PBEsol on HSE06 geometries gives interstitial oxygen complexed with a titanium-for-silicon substitution in 4H-silicon carbide (P6_3mc) (4H polytype, charge -1, spin 1/2, on the quasi-cubic site of Si, about Cs symmetry, nucleus: Si with 4 C at 1.87 to 1.89 Å, 5.21 Å from the atom with the most spin) (remark: this charge is never the stable one; sensitive to the k-mesh; rough, as it's sensitive to the k-mesh; the isotropic part lacks core polarization) a ²⁹Si isotropic hf coupling (A_xx + A_yy + A_zz)/3 of -17.6 MHz and a ²⁹Si anisotropic hyperfine parameter b (with A∥ = a + 2b) of -0.66 MHz.